Calculations on Ge on the In site (Ge_In) (site 1 of 3) in Sc2In3GaN6 in #156 (1/9 substitution) with mTASK yield a computed widest gap near the Fermi level of 1.897 eV and a computed gap between filled and empty levels of 0.000 eV.